Simulation summary

Task: estimate the r²SCAN result for AgSnF5 (C2/c).
Answer: ΔHf -2.26 eV per atom